Calculated properties

Cu3 Te4 in C2/m / r2SCAN+rVV10 / interband ε2 (3 eV): 4.7 / interband ε2 (5 eV): 11
Sc2IrIn8 in P4/mmm / r2SCAN / interband ε2 (3 eV): 14 / interband ε2 (5 eV): 7.8
Nb5 Ta1 W2 in I4/mmm / r2SCAN / interband ε2 (3 eV): 20 / interband ε2 (5 eV): 24
Dy5 Tl3 in P6_3/mcm / r2SCAN / interband ε2 (3 eV): 8.0 / interband ε2 (5 eV): 9.9